Simulation summary

Calculations on SiGe3O8 (space group C2) with GLLB-SC yield a mean electron effective mass of 0.59 m_e.
With LDA, we obtain for MgV2O6 (space group C2/m) (P = 8 GPa) (remark: doubtful) a mean electron effective mass of 3.01 m_e.
Calculations on KLaHfTiO6 (space group F-43m) (P = 6 GPa) with PBEsol yield a mean electron effective mass of 0.58 m_e.
Calculations on LaGd3O6 (space group P3m1) with r²SCAN+rVV10 yield a mean electron effective mass of 0.85 m_e.
Calculations on GaAlPAs (space group P3m1) (+0.5% biaxial strain in the (0001) plane) with LDA (remark: doubtful) yield a mean electron effective mass of 0.15 m_e.
With PBEsol, we obtain for K4CdP2 (space group R-3m) (+0.8% uniaxial strain along [11-20]) a mean electron effective mass of 0.27 m_e.
With r²SCAN, we obtain for Ga3Al3As5Sb (space group Cm) a mean electron effective mass of 0.12 m_e.
Calculations on Sn3GeSi2N8 (space group C2) (+1.6% [010] uniaxial strain, lateral dimensions fixed) with WC yield a mean electron effective mass of 0.18 m_e.
With PBE, we obtain for GaAlO3 (space group R-3c) (constrained to the InAlO3 lattice) a mean electron effective mass of 0.25 m_e.
With PBE+D3(BJ), we obtain for W4SeS7 (space group Cm) (-3% (100) biaxial strain) (remark: doubtful) a mean electron effective mass of 0.42 m_e.
With LDA, we obtain for Y2Ga2AlInN6 (space group P1) a mean electron effective mass of 0.38 m_e.
Calculations on Ba2TiZrO6 (space group P4/mmm) (uniaxial strain ∥ [100]: -2%) with PBEsol yield a mean electron effective mass of 0.57 m_e.
With r²SCAN, we obtain for LiLaHfTiO6 (space group F-43m) a mean electron effective mass of 0.67 m_e.
With PBEsol, we obtain for InAl3Sb2As2 (space group C2) a mean electron effective mass of 0.08 m_e.
Calculations on SnPtS3Se (space group Ima2) with r²SCAN yield a mean electron effective mass of 0.44 m_e.
Calculations on GaIn2BN4 (space group Pm) with r²SCAN yield a mean electron effective mass of 0.14 m_e.